Calculated properties

When SrTa2Cl12 (I-42d) is calculated with r2SCAN+rVV10, the ρ_calc is 3.08 g/cm^3, the signed distance to the hull of all other phases (positive above) is 40 meV per atom and the cohesive energy (E_coh) is 4.16 eV/atom. We ran r2SCAN on LuHg2 (P6/mmm) and found that its ρ_calc is 14.00 g/cm^3, its signed distance to the hull of all other phases (positive above) is 15 meV per atom, its cohesive energy (E_coh) is 2.12 eV/atom and its density of states at the Fermi energy is 0.50 per eV per atom. We ran r2SCAN on CaNi3Zn2 (P6/mmm) and found that its ρ_calc is 6.57 g/cm^3, its signed distance to the hull of all other phases (positive above) is -13 meV per atom, its cohesive energy (E_coh) is 3.42 eV/atom and its density of states at the Fermi energy is 0.59 per eV per atom. When Tl2Sb (Pnma) is calculated with r2SCAN, the ρ_calc is 9.17 g/cm^3, the signed distance to the hull of all other phases (positive above) is 30 meV per atom, the cohesive energy (E_coh) is 2.24 eV/atom and the density of states at the Fermi energy is 0.30 per eV per atom. We ran r2SCAN on ZrTaN2 (R-3m) and found that its ρ_calc is 11.06 g/cm^3, its signed distance to the hull of all other phases (positive above) is 168 meV per atom and its density of states at the Fermi energy is 0.34 per eV per atom. We ran r2SCAN on Sr3RhSi (P4/nmm) and found that its ρ_calc is 3.58 g/cm^3 and its cohesive energy (E_coh) is 3.59 eV/atom. We ran r2SCAN on KBOC (K3B6O10Cl) (R3m) and found that its ρ_calc is 2.42 g/cm^3, its signed distance to the hull of all other phases (positive above) is -13 meV per atom and its cohesive energy (E_coh) is 6.03 eV/atom. When it is measured, the density is 2.428 g/cm³ (calculated from X-ray cell, X-ray diffraction). We ran PBEsol on HfNb8C8 (P-31m) and found that its ρ_calc is 8.46 g/cm^3 and its density of states at the Fermi energy is 0.25 per eV per atom. When YbCuGeH (P4/nmm) is calculated with PBE, the ρ_calc is 8.82 g/cm^3, the signed distance to the hull of all other phases (positive above) is 4 meV per atom, the cohesive energy (E_coh) is 3.28 eV/atom and the density of states at the Fermi energy is 0.62 per eV per atom. When NaLi2H3 (Immm) is calculated with r2SCAN, the ρ_calc is 1.10 g/cm^3 and the cohesive energy (E_coh) is 2.24 eV/atom. When h-boron nitride (P63/mmc) is calculated with r2SCAN+D4, the ρ_calc is 2.31 g/cm^3 and the signed distance to the hull of all other phases (positive above) is -1246 meV per atom. As measured, BN (P63/mmc) has a density of 2.25 g/cm³ (layered, graphite-like). When CaMg3Te4 (R-3m) is calculated with r2SCAN+rVV10, the ρ_calc is 4.72 g/cm^3, the signed distance to the hull of all other phases (positive above) is 33 meV per atom and the cohesive energy (E_coh) is 3.43 eV/atom. We ran r2SCAN+rVV10 on K2NbP2 (Ibam) and found that its ρ_calc is 2.63 g/cm^3, its signed distance to the hull of all other phases (positive above) is 95 meV per atom and its cohesive energy (E_coh) is 3.80 eV/atom. We ran r2SCAN+rVV10 on Ca2SbI (R-3m) and found that its ρ_calc is 4.00 g/cm^3, its signed distance to the hull of all other phases (positive above) is 14 meV per atom and its cohesive energy (E_coh) is 3.65 eV/atom. When LiCa2ScO4 (I4/mmm) is calculated with r2SCAN, the ρ_calc is 3.33 g/cm^3 and the cohesive energy (E_coh) is 5.80 eV/atom. We ran r2SCAN on NaLiI2 (Pmn21) and found that its ρ_calc is 3.20 g/cm^3, its signed distance to the hull of all other phases (positive above) is 43 meV per atom and its cohesive energy (E_coh) is 2.69 eV/atom. When KTlBr2 (P4/mmm) is calculated with LDA, the ρ_calc is 5.96 g/cm^3. When Li2PbSiO4 (I-42m) is calculated with r2SCAN, the ρ_calc is 5.67 g/cm^3, the signed distance to the hull of all other phases (positive above) is 40 meV per atom and the cohesive energy (E_coh) is 5.07 eV/atom. We ran r2SCAN on Y2(SO4)3 (C222) and found that its ρ_calc is 3.10 g/cm^3, its signed distance to the hull of all other phases (positive above) is 60 meV per atom and its cohesive energy (E_coh) is 5.27 eV/atom. In experiments on Y2(SO4)3 (phase not stated), the density is 2.61 g/cm³. We ran r2SCAN on BaMgAsH (P3m1) and found that its ρ_calc is 4.38 g/cm^3, its signed distance to the hull of all other phases (positive above) is -36 meV per atom and its cohesive energy (E_coh) is 3.23 eV/atom. We ran r2SCAN+rVV10 on Al2O2Se (Cmc21) and found that its ρ_calc is 3.57 g/cm^3, its signed distance to the hull of all other phases (positive above) is 101 meV per atom and its cohesive energy (E_coh) is 5.65 eV/atom. We ran r2SCAN on YBiH2 (P63/mmc) and found that its ρ_calc is 7.38 g/cm^3, its cohesive energy (E_coh) is 3.31 eV/atom and its density of states at the Fermi energy is 0.199 per eV per atom. We ran r2SCAN on Li7B2 (Cmmm) and found that its ρ_calc is 0.80 g/cm^3, its signed distance to the hull of all other phases (positive above) is 33 meV per atom, its cohesive energy (E_coh) is 2.68 eV/atom and its density of states at the Fermi energy is 0.32 per eV per atom. When BaPdAl (P213) is calculated with r2SCAN, the ρ_calc is 5.40 g/cm^3, the signed distance to the hull of all other phases (positive above) is 2 meV per atom, the cohesive energy (E_coh) is 3.89 eV/atom and the density of states at the Fermi energy is 0.64 per eV per atom.